First-principles data

We ran optB88-vdW on the (010) surface of WMo2Ge6 in Immm (4.1 Å film) and found that its electron work function is 4.65 eV.